DFT results

According to r2SCAN+rVV10, the etch step (*Si)2SiF2 + HF(g) + H2O(g) → (*Si)SiF3 + *SiH + H2O(g) (HF breaking the Si-Si back bond, with H2O as the proton's relay; once the site has reacted with 1 HF) on Si(100)-(2×1), with one H on each dimer atom (1.18 nm² cell) has a zero-point correction to the activation barrier (from the adsorbed state) of -0.07 eV, a zero-point correction to the transition-state energy (relative to the separated reactants) of 0.09 eV, a zero-point correction to the co-adsorption energy of both molecules before reaction of 0.16 eV and a zero-point correction to the reaction energy (from the separated reactants to the separated products) of 0.03 eV.